- Tl<sub>2</sub>BeGeTe<sub>4</sub> (I-42m): r²SCAN+rVV10 bulk modulus 30 GPa
- Ca<sub>4</sub>MnO<sub>5</sub> (calcium manganese oxide) (R-3m), temperature: 300, grain: 50, mass of: Mn, mass: 40.1: Boltzmann equation in r²SCAN, with Mn's mass set to 40.1 mean width of the phonons, as a share of their frequency, at 300 K by the Boltzmann equation in r2SCAN, with one element's mass changed 3.42 %, share of the lattice thermal conductivity that is tunnelling between modes at 300 K by the Boltzmann equation in r2SCAN, with one element's mass changed 9.92 %, share of the heat-carrying phonons' scattering that is by four-phonon collisions at 300 K by the Boltzmann equation in r2SCAN, with one element's mass changed 19.3 %, free path beyond which half of the heat is carried at 300 K by the Boltzmann equation in r2SCAN, with one element's mass changed 7.0 nm
- Ni<sub>4</sub>Ge<sub>3</sub>Si(10-2) surface (P2<sub>1</sub>/m), spin polarization neglected: DFT (r2SCAN) work function 4.96 eV
- cubic SrZrO<sub>3</sub>: DFT (r2SCAN) energy of formation -3.54 eV per atom [experiment: SrZrO3 (Pnma): formation enthalpy = -1767.3 kJ/mol (298 K)]